First-principles data

monoclinic MgPb₇SeS₇ (space group Cm, #8) | HSE06 (remark: doubtful: it includes the strain energy of another functional's geometry) | mixing enthalpy with respect to C2/m MgPb₇Se₈ and C2/m MgPb₇S₈ 2.188 meV/atom